Computed values

Task: estimate the PBEsol result for oxygen-site nitrogen (NO) (site 3 of 6) in MgO$_{6}$Zn$_{5}$ (P3m1, No. 156) (N doping level: 16.7%) (remark: doubtful).
Answer: max. atomic spin moment m$_{s}$ 0.591 μ_B

Q: What does PBE give for CNTaTi (R3m, No. 160)?
A: The density of states N(E) averaged over approximately E$_{F}$ ± 0.4 eV is 0.329 states/eV per atom.

Q: What does rev-vdW-DF2 give for Ag$_{2}$HgSiTe$_{4}$ (I$\bar{4}$2m, No. 121) (remark: doubtful: it includes the strain energy of another functional's geometry)?
A: The enthalpy of formation is -0.01 eV/atom.

Q: What does PBE give for the (10-10) surface of Nb2AlC MAX phase (P63/mmc) (5.4 Å film)?
A: The surface energy σ is 2.58 J/m2.

Q: What does MACE-MPA-0 (machine-learned potential) give for CoNiPtRu (P4mm, No. 99)?
A: The mean atomic volume is 12.9 Å3/atom.

Task: estimate the PBEsol result for the (010) surface plane of CrB-type NiZr (4.9-Å-thick slab).
Answer: density of states N(E) averaged over approximately E$_{F}$ ± 0.2 eV 1.035 states/eV per atom

Task: estimate the PBEsol result for cubic mercury(II) telluride (remark: doubtful).
Answer: longitudinal sound velocity v$_{l}$ (polycrystalline) 2.724 km s⁻¹, transverse sound velocity v$_{t}$ of the polycrystalline aggregate 1.250 km s⁻¹ and Debye temperature from elastic constants 128.6 K
Experiment gives HgTe (F-43m) a longitudinal speed of sound of 2.76 km/s (298 K) and a Debye temperature of 142 K (sphalerite, 0 K).

Task: estimate the r2SCAN+rVV10 result for a 2D sheet of α-tin(II) oxide (3-layer stack).
Answer: energy of cleavage 0.53 J/m2

Q: What does LDA give for selenium-site arsenic (AsSe) in a sheet of GeSSe (1 of 12 replaced)?
A: The calculated energy gap between occupied and unoccupied states is 0.000 eV.

Task: estimate the PBE result for the (10$\bar{1}$0) surface plane of NiPt (R$\bar{3}$m, No. 166) (6.3-Å-thick slab).
Answer: surface energy σ 1.91 J/m2

Task: estimate the LDA result for the (0001) surface of 4H-Ag (P63/mmc) (4.7 Å film) (remark: doubtful).
Answer: density of states N(E) averaged over approximately E$_{F}$ ± 0.2 eV 0.299 states/eV per atom

Task: estimate the TPSS result for ordered Si$_{0.5}$Ge$_{0.25}$Sn$_{0.25}$ (P3m1, No. 156).
Answer: density of states N(E) averaged over approximately E$_{F}$ ± 0.4 eV 0.086 states/eV per atom